Calculated properties

## MoRh2 [Pnma, no. 62], (001) face, thickness t = 12.3 Å
BEEF-vdW results
density of states within about 0.2 eV of the Fermi level: 0.785 states/eV per atom

## V2ReMoS8 [Pmm2, no. 25], neutral hydrogen at an interstitial site, 24-atom supercell, referenced to the pure elements
rVV10 results
formation energy: 0.13 eV

## Sr2RuGa [R3m], neutral Ga-on-Ru antisite, 28-atom cell
vdW-DF-cx results
density of states within about 0.4 eV of the Fermi level: 0.724 states/eV per atom

## CuAl2-type Fe2B, neutral iron-on-boron antisite defect, 24-atom simulation cell, Fe-rich chemical potentials
PBEsol results
remark: doubtful
formation energy: 1.71 eV

## HfZrN [P3m1, no. 156], (11-20) face, thickness t = 14.5 Å
HSE06 results
remark: doubtful: it includes the strain energy of another functional's geometry
surface energy: 2.18 J/m²

## Ni2Ge [P-62m, no. 189]
optB86b-vdW results
density of states within about 0.4 eV of the Fermi level: 0.458 states/eV per atom

## CaAl4 [I4/mmm, no. 139], (100) face, thickness t = 8.6 Å
r2SCAN+D4 results
work function: 3.95 eV

## Ta2Nb2Se3S3 [Pm, no. 6]
HSE06 results
volume: 19.0 Å³ per atom

## La12Y3Sc [P4/mmm], neutral La vacancy (site 3 of 5), 32-atom cell, from the pure elements
PET-MAD-S 1.6 (machine-learned potential) results
remark: doubtful: it relaxed to a cell whose proportions differ from the given one's by over 8%
formation energy: 1.29 eV

## In2GaAl3P6 [Pm, no. 6]
DD-r2SCANH results
calculated widest gap near the Fermi level: 2.397 eV
calculated gap between filled and empty levels: 2.397 eV

## AgCuHgGeS4 [I-4], P substituting for S, 1 in 16
HSE06 results
remark: doubtful: it includes the strain energy of another functional's geometry
substitution energy: 1.51 eV

## Ca2CuFeO3S [P4/nmm, no. 129], (100) face, thickness t = 3.7 Å
PBEsol results
surface energy: 0.78 J/m²

## AgCuF6 [R-3, no. 148], gold dopant on a copper site, 1/4 substitution
HSE06 results
calculated widest gap near the Fermi level: 0.931 eV
calculated gap between filled and empty levels: 0.000 eV
net spin moment of the cell: 2 μB
largest spin moment on one atom: 1.129 μB

## Al3In3PAs5 [P1]
HSE06 results
energy of mixing from In6PAs5 and Al6PAs5 in the R3 structure: 11.49 meV/atom

## CsCrP2S7 [C2, no. 5], arsenic dopant on a sulfur site (site 1 of 4), 1/28 substitution
SOGGA results
calculated widest gap near the Fermi level: 0.919 eV
calculated gap between filled and empty levels: 0.158 eV

## LaNiCuAl2 [P4/nmm, no. 129]
WC results
density of states within about 0.2 eV of the Fermi level: 0.875 states/eV per atom